Calculated properties

Compound  Case  Method  Remark  Result
one Al atom replacing one Si atom 1.5 Å under the Si-terminated (111) face of CoSi2  -  BEEF-vdW on rescaled rev-vdW-DF2 geometries  the same calculation in rev-vdW-DF2 missed its lab check on pure metals; the thin clean slab is slightly more stable with its upper planes slid  E_f(Al_Si) with respect to solid Al and Si 0.15 eV; segregation energy ΔE_seg referenced to a like site 6.1 Å beneath the surface (negative values favour this site) 0.05 eV
S_Al defect 4.2 Å beneath the Al/Ni-terminated (110) surface of NiAl  -  BEEF-vdW on rescaled rev-vdW-DF2 geometries  the same calculation in rev-vdW-DF2 missed its lab check on pure metals  substitution energy ΔE_sub (S reservoir: H2S gas minus H2, Al reservoir: solid Al) 2.57 eV
Ag substituting for one Mo atom at a depth of 1.1 Å in Si-terminated tetragonal MoSi2(112)  -  rev-vdW-DF2  this method missed its lab check on pure metals; metastable, as a structure with a displaced host atom lies lower  E_f(Ag_Mo) with respect to solid Ag and Mo 2.72 eV; segregation energy ΔE_seg referenced to a like site 5.0 Å beneath the surface (negative values favour this site) -0.87 eV
N in place of one Si atom in the top plane of the Si/Ti-terminated C54-TiSi2(131) surface  axes a < b < c, N relaxes off the site  RPBE on rescaled rev-vdW-DF2 geometries  the same calculation in rev-vdW-DF2 missed its lab check on pure metals; metastable, as a structure with a displaced host atom lies lower  substitution energy of N for Si (N referenced to gas-phase NH3 minus 3/2 H2, Si to solid Si) 1.00 eV; segregation energy ΔE_seg referenced to a like site 4.6 Å beneath the surface (negative values favour this site) -1.98 eV
substitutional Pd at a site 4.2 Å below the Ru(0001) surface  -  r2SCAN+rVV10 on rescaled rev-vdW-DF2 geometries  the same calculation in rev-vdW-DF2 missed its lab check on pure metals  E_f(Pd_Ru) with respect to solid Pd and Ru 0.47 eV
substitutional Pt at a site 3.0 Å below the Mo(100) surface  -  r2SCAN+rVV10 on rescaled rev-vdW-DF2 geometries  the same calculation in rev-vdW-DF2 missed its lab check on pure metals  E_f(Pt_Mo) with respect to solid Pt and Mo 0.45 eV; segregation energy ΔE_seg referenced to a like site 4.6 Å beneath the surface (negative values favour this site) 0.29 eV
substitutional In at a site 2.2 Å below the Ir(111) surface  -  rev-vdW-DF2  this method missed its lab check on pure metals  substitution energy of In for Ir (In referenced to gas-phase InH3 minus 3/2 H2, Ir to solid Ir) -1.55 eV; segregation energy ΔE_seg referenced to a like site 4.4 Å beneath the surface (negative values favour this site) -0.26 eV
Ag-doped stepped Rh(211) (one dopant atom on the Rh site 4.5 Å below the surface)  -  r2SCAN+rVV10 on rescaled rev-vdW-DF2 geometries  the same calculation in rev-vdW-DF2 missed its lab check on pure metals; the slab may have a lower magnetic state  E_f(Ag_Rh) with respect to solid Ag and Rh 1.18 eV
Ge substituting for one Ru atom at a depth of 2.1 Å in Al/Ru-terminated RuAl(110)  -  BEEF-vdW on rescaled rev-vdW-DF2 geometries  the same calculation in rev-vdW-DF2 missed its lab check on pure metals  E_f(Ge_Ru) with respect to solid Ge and Ru 0.64 eV; segregation energy ΔE_seg referenced to a like site 4.2 Å beneath the surface (negative values favour this site) -0.46 eV
O in place of one Si atom 0.5 Å below the Si-terminated tetragonal WSi2(112) surface  O relaxes off the site  r2SCAN+rVV10 on rescaled rev-vdW-DF2 geometries  the same calculation in rev-vdW-DF2 missed its lab check on pure metals  substitution energy ΔE_sub (O reservoir: H2O gas minus H2, Si reservoir: solid Si) 0.02 eV; segregation energy ΔE_seg referenced to a like site 4.4 Å beneath the surface (negative values favour this site) -3.53 eV
Sc substituting for one Si atom at a depth of 2.5 Å in Ni/Si-terminated NiSi(111)  b < a < c setting  rev-vdW-DF2  this method missed its lab check on pure metals  E_f(Sc_Si) with respect to solid Sc and Si -0.14 eV; segregation energy ΔE_seg referenced to a like site 4.9 Å beneath the surface (negative values favour this site) -0.19 eV
Br in place of one Al atom 2.1 Å below the Al/Co-terminated CoAl(110) surface  -  r2SCAN+rVV10 on rescaled rev-vdW-DF2 geometries  the same calculation in rev-vdW-DF2 missed its lab check on pure metals; the slab may have a lower magnetic state  substitution energy ΔE_sub (Br source: HBr gas minus 0.5 H2, Al sink: solid Al) 5.33 eV; segregation energy ΔE_seg referenced to a like site 4.1 Å beneath the surface (negative values favour this site) -1.02 eV
silicon substituted for one tantalum atom 4.2 Å beneath the silicon-terminated (10-12) surface of TaSi2  -  RPBE on rescaled rev-vdW-DF2 geometries  the same calculation in rev-vdW-DF2 missed its lab check on pure metals  E_f(Si_Ta) with respect to solid Si and Ta 3.89 eV
substitutional In at a site 2.5 Å below the Cu(110) surface  -  BEEF-vdW on rescaled rev-vdW-DF2 geometries  the same calculation in rev-vdW-DF2 missed its lab check on pure metals  substitution energy of In for Cu (In referenced to gas-phase InH3 minus 3/2 H2, Cu to solid Cu) -1.61 eV; segregation energy ΔE_seg referenced to a like site 3.7 Å beneath the surface (negative values favour this site) 0.03 eV
F replacing one Si atom at a depth of 3.1 Å in Ni-terminated δ-Ni2Si(100)  b < a < c setting  rev-vdW-DF2  this method missed its lab check on pure metals; the clean slab may be magnetic  substitution energy ΔE_sub (F source: HF gas minus 0.5 H2, Si sink: solid Si) 4.11 eV
S substituting for one Rh atom at a depth of 0.2 Å in Al/Rh-terminated RhAl(110)  S shifts off the site during geometry optimization  RPBE on rescaled rev-vdW-DF2 geometries  the same calculation in rev-vdW-DF2 missed its lab check on pure metals; metastable, as the impurity lies lower away from the site  substitution energy ΔE_sub (S reservoir: H2S gas minus H2, Rh reservoir: solid Rh) 0.75 eV; segregation energy ΔE_seg referenced to a like site 4.3 Å beneath the surface (negative values favour this site) -3.37 eV
As in place of one W atom 4.4 Å below the W(110) surface  -  BEEF-vdW on rescaled rev-vdW-DF2 geometries  the same calculation in rev-vdW-DF2 missed its lab check on pure metals  substitution energy of As for W (As referenced to gas-phase AsH3 minus 3/2 H2, W to solid W) 1.03 eV